w-AgI with a 180° domain wall on (11-20), armchair inversion domain wall, biaxial strain of +3% normal to the polar axis | r²SCAN+rVV10 (remark: not checked against measurements; the functionals may have ended in unlike forms of the wall) | wall energy: 19.4 mJ/m²
w-Al0.583Lu0.417N with a 180° domain wall on (11-20), armchair IDB, one random alloy configuration, 240 sites | LDA on r²SCAN+rVV10 geometries (remark: not checked against measurements) | wall energy: 189 mJ/m² | mean barrier for the wall to move one step, held flat: 161 mJ/m²